Calculated properties

crystal; symmetry; case; functional; result
MgSiF6; No. 148; start: r²SCAN; G₀W₀@r2SCAN; "least direct gap by G0W0 from r2SCAN 13.75 eV; excess of the least direct gap over the band gap by G0W0 from r2SCAN 0.00 eV"
Pb2InNa; No. 123; -; r2SCAN; magnetic moment 0.0 μB per atom